DFT results

Q: What does HSE give for the Cu-N pair (Cuᵢ–N_O) in monoclinic hafnium(IV) oxide (charge +1, spin 1/2, on the O site with 3 Hf at a mean 2.08 Å, about C1 symmetry, nucleus: Hf with 6 O at 2.05 to 2.23 Å and 1 N at 2.14 Å, 2.9 Å from the atom with the most spin) (remark: hardly checked against measurements for such a metal; the isotropic part lacks core polarization)?
A: The ¹⁷⁷Hf Fermi contact hyperfine interaction is -5.83 MHz and the axial part (A∥ − A_iso)/2 of the ¹⁷⁷Hf hyperfine tensor is -0.15 MHz.

Q: What does PBEsol on HSE06 geometries give for the vacancy-W pair (VO–WHf) in hafnium zirconate in #7 (polar orthorhombic phase, Hf and Zr in alternate (001) planes, charge +3, spin 1/2, on the O site with 2 Hf and 2 Zr at a mean 2.19 Å, about C1 symmetry, nucleus: Hf with 7 O at 1.98 to 2.83 Å, 3.96 Å from the atom with the most spin) (remark: hardly checked against measurements for such a metal; the isotropic part lacks core polarization)?
A: The ¹⁷⁷Hf Fermi contact hyperfine interaction is 2.25 MHz and the axial part (A∥ − A_iso)/2 of the ¹⁷⁷Hf hyperfine tensor is 0.55 MHz.